## VW5Mo2 (I4/mmm)
r2SCAN results
remark: metallic, and in good metals electrons carry most of the heat
ratio of bulk to shear moduli (K/G): 2.12
longitudinal elastic wave velocity (v_l): 5.57 km/s
sound velocity v_T (shear mode): 3.00 km/s
average elastic wave velocity v_m: 3.35 km/s
Debye temperature (Θ_D): 400 K
minimum lattice thermal conductivity: 1.0 W/(m K)

## monoclinic Ac1 Br6 Cs2 Tl1 (P21/c)
r²SCAN+rVV10 results
principal component of the electric field gradient at the actinium site: 5.37 ×10²¹ V/m²
EFG asymmetry (Ac): 0.36

## trigonal Al1 O6 Os1 Pb1 (P312)
r2SCAN results
m* of holes parallel to the (001) plane: 1.9 m_0
c-axis hole effective mass: 2.4 m_0

## triclinic C13H12Br2N4OZn (P-1)
HSE06 results
calculated minimum direct energy gap: 2.51 eV
calculated E_gap with SO coupling: 2.45 eV

## tetragonal Mo1 Ta1 W6 (P4/mmm)
r2SCAN results
calculated band gap: 0.00 eV

## rhombohedral Au1 Co3 Si6 (R-3m)
r2SCAN results
unscreened Drude plasma energy: 5.30 eV
unscreened plasma energy (minimum over polarisation directions): 2.55 eV
first (lowest) plasmon energy: 19.55 eV
percentage of solar radiation absorbed by an opaque slab: 46 %
daylight transmittance of a 10 nm film: 38 %
spectral extent of optical hyperbolicity: 0.03 eV

## tetragonal Li1 O1 Sc2 Sn1 (P4/mmm), 119Sn Mössbauer resonance
r2SCAN results
tin isomer shift referenced to SnO2 or CaSnO3: 1.66 mm/s
Sn Mössbauer ΔE_Q: 0.10 mm/s
principal component of the electric field gradient at the tin site: -1.25 ×10²¹ V/m²
EFG asymmetry (Sn): 0.00

## trigonal Ag3 Ca4 Pd2 (P-3m1)
r2SCAN results
absorption cross section per particle volume (C_abs/V) for a small sphere immersed in water, 400 to 700 nm: 40 μm²/μm³
absorption cross section per particle volume (C_abs/V) for a small sphere immersed in water, 700 to 1350 nm: 5.2 μm²/μm³

## trigonal F6 K1 Pu1 Sn1 (P3)
r2SCAN results
electron density-of-states effective mass: 49 m_0
300 K effective density of conduction-band states N_C: 8.6e+21 cm^-3
gap to the next-higher conduction band in the same spin channel: 0.00 eV
effective hole mass for density of states calculations: 20 m_0
valence band effective density of states N_v at room temperature: 2.2e+21 cm^-3
energy separation to the next valence band of the same spin: 0.31 eV

## monoclinic Rh1 Te1 Y3 (P21/m)
r²SCAN+rVV10 results
density of states at the Fermi level with spin-orbit coupling: 0.67 per eV per atom

## monoclinic Ca2 Pt1 Si2 (C2/m)
r2SCAN results
electronic density of states at the Fermi level N(E_F): 0.34 per eV per atom

## tetragonal Mn3 Pt12 Zn1 (P4/mmm)
r2SCAN results
ΔH_f: -0.48 eV per atom

## monoclinic Ac1 Cs2 Np1 Se4 (P2/m)
r²SCAN+rVV10 results
electron density-of-states effective mass: 0.50 m_0
300 K effective density of conduction-band states N_C: 8.9e+18 cm^-3
gap to the next-higher conduction band in the same spin channel: 0.05 eV
energy offset to the CBM of the other spin channel: 0.22 eV
effective mass of a hole (m*_h): 0.85 m_0
effective hole mass for density of states calculations: 1.1 m_0

## monoclinic Ag1 La2 Rh1 Zn1 (P21/m)
r2SCAN results
V/N: 24.6 Å³ per atom

## trigonal Ag1 I1 O6 Rh1 (P-31c)
r2SCAN results
average partial charge on silver by Bader partitioning: 0.98 e
average partial charge on rhodium by Bader partitioning: 1.59 e
average partial charge on iodine by Bader partitioning: 3.39 e
average partial charge on oxygen by Bader partitioning: -0.99 e

## rhombohedral Pd1 Pt8 Y3 (R3m)
r2SCAN results
remark: metallic, and in good metals electrons carry most of the heat
ratio of bulk to shear moduli (K/G): 2.44
longitudinal elastic wave velocity (v_l): 4.27 km/s
sound velocity v_T (shear mode): 2.20 km/s
average elastic wave velocity v_m: 2.46 km/s
Debye temperature (Θ_D): 279 K
minimum lattice thermal conductivity: 0.70 W/(m K)